Computed values

compound & case & functional & remark & result \\
\hline
amorphous In-Ga-Zn oxide (In:Ga:Zn = 1:2:1) & Ga atom (bonded to 4 O; 3.99 Å from the defect) at an O vacancy holding one H (charge +1; as H on metal; the missing O was bonded to 1 In, 1 Ga and 1 Zn; nearest metals Zn at 2.0 Å, Ga at 2.0 Å, In at 2.9 Å, Ga at 3.1 Å and Ga at 3.2 Å) & HSE06 on r2SCAN geometries & such values missed their lab check; a learned potential made the glass & ⁷¹Ga C_Q -11.4 MHz \\
O-precovered Ru(0001) (0.25 ML, hcp hollows, 2×2 overlayer) & reaction InMe3 → InMe2* + Me* (dissociative adsorption), 1.01 nm² cell & r2SCAN+rVV10 & the saddle covers only a later part of the step; the saddle may be that of another motion & TS bond length of the In–C bond that is cleaved 2.72 angstrom; lower limit of the transition-state imaginary frequency 29 cm-1 \\